a regular Si-Si bond near the interface of SiO2 on Si(001) (model 3), 1.6 Å into the Si from interface 1, at a site bonded to 1 O + 3 Si by HSE06 (remark: one site in one model; one charge is only metastable; this method missed its lab check) → energy of the +2/+1 charge transition level above the valence-band maximum of silicon -0.11 eV, CTL (+2/+1) depth below the Si CBM 1.24 eV, (+2/+1) charge transition level above the VBM of amorphous SiO2 3.31 eV, energy from the +2/+1 transition level up to the amorphous SiO2 CBM 4.16 eV, energy of the +2/0 charge transition level above the valence-band maximum of silicon -0.56 eV, CTL (+2/0) depth below the Si CBM 1.68 eV